Calculated properties

With a collision-limit estimate on r²SCAN-D4//PBE0-D3(BJ), we obtain for the gas-phase reaction MgCp2(NHMe2) → MgCp2 + HNMe2 (remark: not checked against measurements) a log10(k∞,max/s⁻¹) at 200 °C of 12.3. With a collision-limit estimate on CCSD(T)//PBE0-D3(BJ), we obtain for the gas-phase reaction Ti(NMe2)3(OMe) → Ti(NMe2)3 + OMe (remark: not checked against measurements) a log10(k∞,max/s⁻¹) at 200 °C of -32.2, a log10(k∞,max/s⁻¹) at 300 °C of -23.4 and a log10(k∞,max/s⁻¹) at 400 °C of -17.2. Calculations on the initial uptake of SiHCl3 with no inhibitor on bare Si(100), with buckled dimers (p(2×2)) versus methylated amorphous SiO2 (a model of SiOCH), with 2.8 Si-CH3 and 1.4 OH per nm² (10 Pa precursor partial pressure) with transition-state theory on r²SCAN+rVV10 (no better than guessing on published processes) (remark: this method missed its lab check on sticking probabilities; first steps on ideal surfaces, not a film's selectivity; one patch of a glass that a learned potential made; the slab may have a lower form; this approach missed its lab check on selectivity; uptake on SiOCH may be too high) yield a base-10 logarithm of the relative uptake rate on bare silicon versus SiOCH at 400 °C of 5.5, a base-10 logarithm of the relative uptake rate on bare silicon versus SiOCH at 500 °C of 4.9 and a base-10 logarithm of the relative uptake rate on bare silicon versus SiOCH at 600 °C of 4.2. Calculations on the reaction N-H* + Hf(NEtMe)4 → N-Hf(NEtMe)3* + HNEtMe (Hf(NEtMe)4 = tetrakis(ethylmethylamido)hafnium) on amorphous Si2N2O with 1.7 NH2, 3.4 OH and 3.4 NH per nm² (1.18 nm² cell) with rev-vdW-DF2//r²SCAN+rVV10 (remark: not checked against measurements; its edge-sharing tetrahedra may be unusually reactive; one patch of a glass that a learned potential made; the gaseous product is hardly bound there; the slab has a lower form) yield a reaction energy with the products still adsorbed, referenced to the separated reactants of -0.76 eV. Calculations on B on Mg's site next to F on O's site in MgO (Fm-3m) (charge +1, Cs symmetry, local vibrational mode: the 3rd highest of 3) with HSE06 at r²SCAN's lattice (remark: its lab check passed, but had no case like this) yield a harmonic vibrational wavenumber of 799 cm^-1. Calculations on gaseous In(allyl)3⁺ (doublet, cation of: tris(allyl)indium) with ωB97X-D3(BJ) yield a Hirshfeld charge on In of 0.69 e, a least positive Hirshfeld charge on one allyl ligand of 0.00 e, a most positive Hirshfeld charge on one allyl ligand of 0.31 e, a Hirshfeld spin population ρ_spin(In) of 0.08, a lowest Hirshfeld spin population on one allyl ligand of 0.01 and a highest Hirshfeld spin population on one allyl ligand of 0.9. Calculations on an In atom (bonded to 5 O; 3.50 Å from the defect) at an O vacancy holding one H (charge -1; as H on metal; the missing O was bonded to 1 In and 3 Zn; nearest metals Zn at 1.7 Å, In at 2.0 Å, Zn at 2.3 Å, Zn at 3.1 Å and Zn at 3.2 Å) in amorphous InGaZnO4 of low density (4.75 g/cm³) with r2SCAN (remark: not checked against measurements; a learned potential made the glass; it may ionize in a larger cell; metals trap two of the electrons, and in HSE06 such forms are almost never as stable as charge +1; without the cell's charged background, about 0.2 eV higher per unit of positive charge; with the core hole its sign may differ) yield an initial-state chemical shift of the In 1s binding energy from its mean in the defect-free film of 0.37 eV and a defect-induced initial-state shift in the In 1s binding energy of the same atom of 0.20 eV. Calculations on Ni(iPr-DAD)2/Si3H8 thermal ALD of NiSi2 on Si-terminated NiSi2(111) (doses: 10 Pa for 2 s then 100 Pa for 10 s, with 5 s purges, iPr-dad: 1,4-diisopropyl-1,4-diazabutadiene) with a mean-field microkinetic model on rev-vdW-DF2 (worse than guessing on published processes) (remark: this model missed its lab check; growth from the precursor alone may be false; the model has no sink for the precursor's carbon, so any that stays limits growth; unlimited, CVD-like growth from an endless supply of gas, with solid C favoured) yield a net per-cycle Ni growth at 400 °C of 0.68 atoms/nm² and a net per-cycle Si growth at 400 °C of 1.4 atoms/nm². With r2SCAN, we obtain for an Cu atom inserted into amorphous ZrSiO4 (Fermi level in the centre of the gap) (remark: not checked against measurements; a learned potential made the glass) a stable charge state q of 1 e. Calculations on single Sn atom on freestanding pristine monolayer 1H-MoSe2 (adsorbed state, 81-atom supercell of the sheet) with r²SCAN+rVV10 yield a HOMO level, with the atom-side vacuum level as zero of -4.65 eV and a LUMO level, with the atom-side vacuum level as zero of -3.96 eV. Calculations on one Ar atom in sp²-bonded amorphous BN (deepest energy well in a single cell, centered 3.17 Å from the closest atom of the undisturbed matrix, with a closest contact of 3.17 Å between Ar and B) with r²SCAN+rVV10 (remark: not checked against measurements; the glass is a bond-switching model) yield an incorporation energy E_inc (free-gas reference, negative means bound) of -0.37 eV and a zero-point energy (ZPE) contribution to the energy of solution of 0.01 eV. With r2SCAN, we obtain for H interstitial in an amorphous Ga-Zn mixed oxide (Ga:Zn = 1:5 by moles of metal) (total charge 0, r(H–Zn)₁ = 1.73 Å, r(H–Zn)₂ = 1.80 Å, r(H···O) = 2.47 Å to the nearest O) (remark: a learned potential made the glass) a Bader charge of H of -0.24 e. Calculations on Mo-site Cl at the commensurate tetragonal MoSi2(110)/TiN(111) heterointerface, N-terminated on the TiN side (substituting on the most compressed Mo site, one solute atom per 0.71 nm², matched at 4:9 surface cells, rotated by 0.1°, TiN strained by 0.9% and 0.6%) with r2SCAN (remark: not checked against measurements; an idealized interface, with no sites tried inside the TiN; the solute relaxes over 1 Å off that site) yield an energy change on moving the solute from a substitutional site in bulk MoSi2 to the segregation site of -3.78 eV. Calculations on the reaction O-H* + HfCp2Me2 → O-Hf(C5H5)2Me* + CH4 (HfCp2Me2 = bis(cyclopentadienyl)dimethylhafnium) on Mo native oxide, modeled as a-MoO3 with 4.1 OH/nm² (cell footprint 1.46 nm², gas pressure set to 10 Pa) with transition-state theory on optB88-vdW//r²SCAN+rVV10 (remark: r2SCAN+rVV10 missed its lab check on sticking probabilities; an upper limit; from a constrained structure, not a true saddle; one patch of a glass that a learned potential made; with estimated vibrations) yield a log10 of the first-order rate constant for reaction of the adsorbed species, in s⁻¹, at 250 °C of 5.2. Calculations on the reaction of NbCl5 with Si2H6 to form Nb(SiH3)Cl4 and SiH3Cl in the gas phase with ωB97M-V//ωB97X-D3(BJ) (remark: not checked against measurements) yield a ΔH of reaction at 298 K of -8.6 kJ/mol, a Gibbs free energy change for the reaction at 100 °C and 1 bar of -14.9 kJ/mol, a Gibbs free energy change for the reaction at 200 °C and 1 bar of -16.3 kJ/mol, a Gibbs free energy change for the reaction at 300 °C and 1 bar of -17.5 kJ/mol and a Gibbs free energy change for the reaction at 400 °C and 1 bar of -18.7 kJ/mol. Calculations on an O atom (neighbours Ga at 1.86 Å (which has 5 O), Zn at 1.91 Å (4 O), In at 2.06 Å (5 O); 2.53 Å from the defect) at an O vacancy (charge +2; the missing O was bonded to 1 In and 2 Ga; nearest metals In at 1.8 Å, Ga at 1.9 Å, Ga at 2.2 Å, Ga at 3.5 Å and Zn at 3.7 Å) in amorphous In-Ga-Zn oxide (In:Ga:Zn = 1:2:1) with LAK with a full core hole on r²SCAN geometries (remark: such values missed their lab check; a learned potential made the glass; includes a lasting rearrangement of the glass) yield an O K-edge XANES onset shift (same atom, with defect minus without) of -0.89 eV and an O K-edge absorption centroid shift relative to the same atom without the defect of 0.82 eV.